Simulation summary

HSE06 run on Al4CO4 [Cmc21], Re substituting for Al (site 3 of 3), 1 in 16 finished: a = 5.765 Å, lattice parameter b = 8.598 Å, unit-cell edge length c = 9.145 Å, average distance from the impurity site to the 4 nearest atoms = 2.020 Å, volume change per atom = 1.631 %
r2SCAN run on Ac2SiBr2, sheet finished: a = 4.617 Å, out-of-plane distance between the outermost atoms = 7.120 Å
r2SCAN run on InGaWO6 [P-421m], Al substituting for Ga, 1 in 4 finished: a = 4.675 Å, unit-cell edge length c = 9.233 Å, average distance from the impurity site to the 6 nearest atoms = 1.941 Å, volume change per atom = -0.853 %
r2SCAN run on orthorhombic Hf2NbAl [Cmcm, #63] finished: a = 6.356 Å, lattice parameter b = 9.934 Å, unit-cell edge length c = 4.889 Å, D_calc = 10.26 g/cm3, nearest-neighbor distance averaged over all atoms = 2.887 Å, shortest interatomic distance d_min = 2.877 Å
r2SCAN run on orthorhombic PdCuSn4 [Fmmm, #69] finished: a = 9.355 Å, lattice parameter b = 9.355 Å, unit-cell edge length c = 11.67 Å
r2SCAN run on monoclinic In6Ga2As7Sb [Cm, #8] finished: a = 7.415 Å, lattice parameter b = 4.282 Å, unit-cell edge length c = 28.21 Å
r2SCAN run on tetragonal Ti2Mn2IrCoGe2 [P-4m2, #115], iron replacing cobalt (Fe_Co), 1 in 4 finished: a = 4.146 Å, unit-cell edge length c = 5.896 Å, average distance from the impurity site to the 8 nearest atoms = 2.495 Å, volume change per atom = -0.034 %
r2SCAN run on orthorhombic Sc6AlN7 [Immm, #71], hafnium replacing scandium (Hf_Sc) (site 2 of 3), 8.33% Hf finished: a = 3.133 Å, lattice parameter b = 4.474 Å, unit-cell edge length c = 21.94 Å, average distance from the impurity site to the 6 nearest atoms = 2.216 Å, volume change per atom = 0.081 %
PBEsol run on NbCo3 [R-3m] finished: a = 5.092 Å, unit-cell edge length c = 18.49 Å, D_calc = 9.705 g/cm3, nearest-neighbor distance averaged over all atoms = 2.459 Å, shortest interatomic distance d_min = 2.403 Å
HSE06 run on monoclinic CaAl2SiO6 [Cc, #9], cadmium replacing aluminum (Cd_Al) (4-fold site), 1 in 8 finished: a = 9.891 Å, lattice parameter b = 8.649 Å, unit-cell edge length c = 5.330 Å, average distance from the impurity site to the 4 nearest atoms = 2.087 Å, volume change per atom = 3.920 %
r2SCAN run on Ti2CoNi2Si10 [R-3m] finished: a = 3.678 Å, unit-cell edge length c = 54.55 Å
r2SCAN run on triclinic Ca2CrN3 [P-1, #2], scandium replacing calcium (Sc_Ca) (site 1 of 2), 1 in 12 finished: a = 5.452 Å, lattice parameter b = 5.697 Å, unit-cell edge length c = 6.272 Å, average distance from the impurity site to the 6 nearest atoms = 2.356 Å, volume change per atom = -2.014 %